Within rev-vdW-DF2//r2SCAN+rVV10, the reaction O-H* + GaMe3 → O-GaMe2* + CH4 (GaMe3 = trimethylgallium) on amorphous Al2O3 with 7.2 OH per nm² (1.11 nm² cell) (remark: r2SCAN+rVV10 missed its lab check on barriers; includes a surface proton's move; one patch of a glass that a learned potential made; the slab has a lower form) is found to have a barrier height measured from the adsorbed state of 0.41 eV.

Within LAK on r2SCAN geometries, an O atom (bonded to 1 Ga and 3 Zn; 3.19 Å from the defect) at an O vacancy holding one H (charge -1; as H on metal; the missing O was bonded to 1 Ga and 2 Zn; nearest metals Zn at 2.0 Å, Zn at 2.0 Å, Ga at 2.1 Å, In at 2.6 Å and Ga at 3.3 Å) in amorphous In-Ga-Zn oxide (In:Ga:Zn = 5:1:3) (remark: such values missed their lab check; a learned potential made the glass; metals trap two of the electrons, and in HSE06 such forms are almost never as stable as charge +1) is found to have a C_Q (e²qQ/h) of ¹⁷O of -1.41 MHz.